PET-OMat-S (machine-learned potential) predicts that NbNiCo$_{2}$ in #123 has an elastic tensor component C$_{44}$ of 136.9 GPa, a ν$_{VRH}$ of 0.273, a polycrystalline P-wave velocity of 6.175 km/s, a polycrystalline transverse sound velocity of 3.450 km/s and a Debye characteristic temperature from elastic data of 496.8 K. HSE06 predicts that Sc$_{4}$AlSeS$_{2}$ in #10 has an enthalpy of formation of -1.5 eV per atom.